Simulation summary

PBEsol gives the band of the C-O stretch of O bonded to C and Hf (mixed with the rock of CH3 bonded to C; the lower in wavenumber of 2 such; 2 modes per cell) at the reacting site after the step O-H* + Hf(OiPr)4 → O-Hf(OiPr)3* + iPrOH on low-cristobalite SiO2(101) (single-silanol coverage: 4.9 nm⁻²) (1.6 nm² cell) (remark: another conformer than in r2SCAN+rVV10; the product may have lower forms) a mean length of the stretching bonds of 1.421 Å.